DFT results

Formula, Symmetry, Case, Theory, Remark, Highest-frequency Γ mode without LO–TO splitting [cm^-1]
Cu5In, C2/m, "+3% biaxial strain in the (001) plane, other dimensions held", PBEsol, without LO-TO splitting, 216
ZrPd3, Pm-3m, on the lattice of TiPd3, optPBE-vdW, without LO-TO splitting, 229